compound	space group	functional	result
Sr3Mn2IrO9	P-3m1	r²SCAN+U	Sr-4d N(EF) per eV per Sr atom 0.051; Mn-3d N(EF) per eV per Mn atom 0.31; Ir-5d N(EF) per eV per Ir atom 1.68; O-2p N(EF) per eV per O atom 0.18
NiC8H12S4	P-1	r²SCAN+rVV10	single-crystal elastic constant C45 1.8 GPa; single-crystal elastic constant C46 -4.3 GPa; single-crystal elastic constant C56 -1.5 GPa
Y4AsP3	Cmmm	r2SCAN	electronic density of states at the Fermi level N(EF) 0.074 per eV per atom
Ti3Si	Pmmn	r2SCAN	bulk modulus 143 GPa
KLi2MnBr6	P-1	r²SCAN+U+rVV10	largest sphere-integrated spin magnetic moment 4.02 μB
C12H8O14Sr2	P-1	HSE06	calculated smallest direct gap 3.92 eV; calculated band gap with SOC 3.89 eV
NaSnS2	R-3m	r2SCAN	reflectance (λ = 450 nm) 30 %; reflectance (λ = 550 nm) 25 %; reflectance (λ = 633 nm) 20 %; reflectance (λ = 650 nm) 19 %
Ir2SnP	P2_1/c	r2SCAN	average volume of iridium atoms by Bader partitioning 18.6 Å³; average volume of tin atoms by Bader partitioning 17.5 Å³; average volume of phosphorus atoms by Bader partitioning 12.9 Å³
Rb3TeF	Pm-3m	r²SCAN+rVV10	bulk modulus 22 GPa
Sc8SiAs3Te4	R-3m	r2SCAN	average partial charge on scandium by Bader partitioning 1.61 e; average partial charge on silicon by Bader partitioning -2.03 e; average partial charge on arsenic by Bader partitioning -1.85 e; average partial charge on tellurium by Bader partitioning -1.32 e
CoVO3	P-1	r²SCAN+U	energy above the convex hull 15 meV atom⁻¹; density 5.21 g cm⁻³
CrV2(PO4)3	C2/c	r²SCAN+U shifted to the HSE06 gap	refractive index n (λ → ∞) 1.83; high-frequency relative permittivity 3.36; real part of the complex refractive index at 589 nm 1.90; Δn(λ → ∞) 0.073; birefringence (λ = 589 nm) 0.044; energy at which direct absorption first reaches 1 per micrometre 2.38 eV
ScTiCuZn	F-43m	r2SCAN	modulus of elasticity in shear 40.4 GPa; modulus of elasticity in tension 107 GPa; Poisson coefficient 0.33; density 5.64 g cm⁻³; bulk modulus of elasticity 103 GPa; universal anisotropy index A^U 1.9
ScFe4B4	P4_2/n	r2SCAN	log-log slope of magnetic moment versus volume 2.65; bulk modulus of elasticity 180 GPa
Ni9GaAl2	P4/mmm	r2SCAN	unscreened free-electron (Drude) plasma energy 4.08 eV; minimum unscreened plasma energy over polarizations 3.86 eV; lowest volume plasmon energy Ep 19.15 eV; plasmonic FOM (−Re ε/Im ε) at 633 nm 0.50; percentage of solar radiation absorbed by an opaque slab 34 %; T_vis of a 10 nm film 19 %
Pt3Ag7	C2/m	r2SCAN	mean imaginary part of the interband dielectric function from 800 to 2500 nm 26